First-principles data

- amorphous SiO2 with 4.1 OH per nm², bis(ethylbenzene)molybdenum adsorbed, 1.45 nm² cell, gas at 10 Pa: transition-state theory on HSE06-D3(BJ)//r²SCAN+rVV10 (remark: not checked against measurements; one patch of a glass that a learned potential made; the slab has a lower form) log10 of the equilibrium fractional coverage by the intact molecule, ignoring reactions (250 °C) -3.0
- bare Ru(0001) surface, C6H6 adsorbed, at a gas pressure of 10 Pa, in a 1.01 nm² simulation cell: transition-state theory on r²SCAN+rVV10 log10 of the equilibrium fractional coverage by the intact molecule, ignoring reactions (250 °C) 0.0
- bare W(110), (cyclopentadienyl)tris(dimethylamido)hafnium adsorbed on a full inhibitor layer of butylphosphonic acid (bound by BuPO3H2 → PC4H10O3* + ½ H2; 5.4 per nm²), less one molecule per cell,, 1.48 nm² cell, gas at 10 Pa: transition-state theory on rev-vdW-DF2//r²SCAN+rVV10 (remark: not checked against measurements; the reference layer relaxed to a lower form; with estimated vibrations) log10 of the equilibrium fractional coverage by the intact molecule, ignoring reactions (250 °C) -11.3
- a-Si<sub>3</sub>N<sub>4</sub> with 4.3 NH<sub>2</sub>/nm² and 4.3 NH/nm², tetrakis(dimethylamido)hafnium adsorbed on a full inhibitor layer of HCOOH (bound by HCOOH + NH2* → CHO2* + NH3; 4.3 per nm²), less one molecule per cell,, at a gas pressure of 10 Pa, in a 1.16 nm² simulation cell: transition-state theory on r²SCAN+rVV10 (remark: not checked against measurements; one patch of a glass that a learned potential made; the slab has a lower form; with estimated vibrations) log10 of the equilibrium fractional coverage by the intact molecule, ignoring reactions (250 °C) -8.3